Simulation summary

InGaZnO4 (amorphous, low density, 4.75 g/cm³), In atom (bonded to 6 O; to 5 O without the defect; 3.86 Å from the defect) at an O vacancy (charge 0; the missing O was bonded to 1 In and 3 Zn; nearest metals Zn at 1.6 Å, In at 1.6 Å, Zn at 2.3 Å, Zn at 3.0 Å and Zn at 3.1 Å)
functional: r²SCAN
remark: not checked against measurements; a learned potential made the glass; includes a lasting rearrangement of the glass; with the core hole its sign may differ
initial-state In 1s core-level shift (CLS) from the mean In binding energy in the defect-free film: 0.20 eV
defect-induced initial-state shift in the In 1s binding energy of the same atom: 0.03 eV

m-zirconium dioxide, Sb at the Zr position (Sb_Zr), in its lowest form at each charge
functional: DD-r²SCAN
remark: not checked against measurements
relaxation volume of the defect with charge +1, electron chemical potential at the VBM: -0.6 Å3
relaxation volume at charge +1, Fermi level at the bottom of the conduction band: -0.3 Å3
sensitivity of the defect formation energy to biaxial tensile strain in the (001) plane, charge state +1, electron chemical potential at the VBM: 139 meV/%
dE_f/dε (uniaxial stress ∥ [100], tensile ε > 0, q = +1, E_F = E_VBM): 41 meV/%

Ni adatom on Al/Ni-terminated D513 Ni2Al3(01-11), ideal cut, lowest-energy termination
functional: RPBE + transition-state theory with r²SCAN vibrations
remark: the same calculation in r2SCAN missed its lab check on pure metals' adatoms; a lower form of the defect may exist; this ideal face wouldn't be stable in equilibrium
log10[D_d (cm²/s)] across [100] at T = 300 °C: -15.2
decimal logarithm of the thickness-weighted surface mass diffusivity δD in cm³/s at 100 °C, across [100], in the stoichiometric crystal: -45.4
decimal logarithm of the thickness-weighted surface mass diffusivity δD in cm³/s at 300 °C, across [100], in the stoichiometric crystal: -32.6
decimal logarithm of the thickness-weighted surface mass diffusivity δD in cm³/s at 400 °C, across [100], in the stoichiometric crystal: -29.0

the reaction AlH(CH3)* → Al(CH3)* + H* on Al-terminated RuAl(100)
functional: harmonic transition-state theory on rev-vdW-DF2
remark: this method missed its lab check on barriers
decadic logarithm of the forward rate coefficient in s⁻¹ at 200 °C: 3.3
decadic logarithm of the forward rate coefficient in s⁻¹ at 300 °C: 4.9
decadic logarithm of the forward rate coefficient in s⁻¹ at 400 °C: 6.1
log10 of the backward rate constant in site⁻¹ s⁻¹ at 300 °C and unit coverages: 10.7

gas-phase reaction CH3C(O)CHCCH2 → CH2CCHCO + CH3
functional: r²SCAN+rVV10//PBE0-D3(BJ)
remark: not checked against measurements
ΔH_rxn at 298 K: 335.1 kJ/mol

surface reaction AlH(CH3)2F(ads) + IrF5(ads) → Al(CH3)2F(ads) + IrHF5(ads) on Al/Ir-terminated IrAl(110)
functional: harmonic transition-state theory on optB88-vdW//rev-vdW-DF2
remark: the same calculation in rev-vdW-DF2 missed its lab check on barriers; a lower minimum than the products' lies just after the saddle; only an estimate, as no saddle converged
log10 of the backward rate constant in site⁻¹ s⁻¹ at 300 °C and unit coverages: 13.1

pristine copper (111) substrate, N atom (bonded to 2 H and N, and to Cu of the surface; one of 2 alike) of intact adsorbed N2H4, coverage 1.14 per nm²
functional: PBEsol ΔSCF on r²SCAN+rVV10 geometries
E_B(N 1s) (E_F = 0, calibrated to one experimental line): 400.91 eV

monoclinic HfO2(-111) hydroxylated to 2.3 bridged and 2.3 terminal OH groups/nm², I atom (bonded to C, and to Hf of the surface) of intact adsorbed EtI, coverage 0.76 per nm²
functional: r²SCAN ΔSCF on r²SCAN+rVV10 geometries
remark: its lab check passed, but had no case like this
I 3d5/2 core-electron binding energy (CEBE) from the adsorbate-free substrate's vacuum level on a scale anchored to one measured line: 625.99 eV

layered hexagonal (held flat) AlN with Sc on 41.7% of the cation sites, clamped to the wurtzite phase's (0001) plane at +2% biaxial strain, one quasi-random Al28Sc20N48 cell
functional: DFT-LDA
remark: the same calculation in HSE06 missed its lab check
calculated band gap E_g (counting any defect levels): 1.12 eV

hydroxylated α-Al2O3(0001) surface with 15.3 bridging OH groups per nm², surface O atom (bonded to H and 2 Al, and to Al of the adsorbate; donating an H bond to O; 0.2 Å above the adsorbate-free surface's top heavy atom) beside the adsorbed product of the step O-SiMe3* + Al2Me6 → O-Al2Me5* + SiMe4 (earlier: SiMe3(NMe2) binds at O-H and loses NMe2 as HNMe2), coverage 0.73 per nm²
functional: r²SCAN on r²SCAN+rVV10 geometries
remark: the product may have lower forms
O Bader charge (ground state): -1.56 e
Bader charge on O in the core-hole state, including the charge of the hole: -0.95 e

single Ru adatom at an A step (with a square microfacet) of fcc Co(111)
functional: r²SCAN+rVV10
remark: this method missed its lab check on metal adatoms
E_ads at the step foot (vs. free atom, negative = bound): -5.780 eV

SiMe3(OMe) adsorbed on amorphous SiO2 with 4.1 Si-CH3 per nm², coverage 0.69 per nm², intact
functional: r²SCAN+rVV10
remark: one small patch, and a learned potential made the glass
net QTAIM charge of the adsorbate: 0.02 e
ΔE_vac on adsorption: 0.02 eV